Calculated properties

LAK ΔSCF on r2SCAN geometries predicts that a Ga atom (neighbours O at 1.84, 1.86 and 1.87 Å; H at 1.57 Å; nearest metal Zn at 3.14 Å; 1.57 Å from the defect) at an O vacancy holding one H (charge -1; as H on metal; the missing O was bonded to 2 In, 1 Ga and 1 Zn; nearest metals Zn at 2.1 Å, Ga at 2.2 Å, In at 2.6 Å, Ga at 3.2 Å and In at 3.2 Å) in low-density amorphous InGaZnO₄ (4.75 g/cm³) (remark: not checked against measurements; a learned potential made the glass; it may ionize in a larger cell; metals trap two of the electrons, and in HSE06 such forms are almost never as stable as charge +1; includes a lasting rearrangement of the glass; without the cell's charged background, about 0.2 eV higher per unit of positive charge) has a Ga 2p BE shift vs. mean Ga BE of the defect-free film of -0.22 eV. r2SCAN ΔSCF gives interstitial H next to interstitial O in β-Ga2O3 (C2/m) (charge +1, on the O site with 3 Ga at 1.84 to 1.94 Å, atom: Ga with 4 O at 1.81 to 1.95 Å, 2.2 Å from the defect) (remark: such values missed their lab check, which had only other elements) a gallium 2p core-electron binding energy minus its value at the same site in the defect-free lattice of 0.74 eV, a ΔE_B(Ga 2p) relative to the perfect-crystal Ga site average of 0.79 eV, an initial-state Ga 2p binding-energy shift with respect to the corresponding site in the pristine crystal of 0.75 eV and a final-state contribution to the Ga 2p core-level shift relative to the same site in the perfect crystal of -0.01 eV.